| crystal | symmetry | method | result | observed |
|---|---|---|---|---|
| Ag₃Zn | No. 65 | GGA-PBE | bulk elastic modulus 91 GPa | - |
| cubic O₃PbZr | No. 221 | GGA-PBE | cell length a 4.187 angstrom; calculated density 7.835 g/cm^3; ⟨dNN⟩ 2.267 angstrom; shortest Pb–neighbor distance in the first coordination shell 2.961 angstrom; longest center-to-vertex distance in the Pb coordination polyhedron 2.961 angstrom | a = 4.161 Å (cubic perovskite, 520 K), density = 7.9826 g/cm³ (cubic perovskite, 520 K, X-ray density from lattice constant) |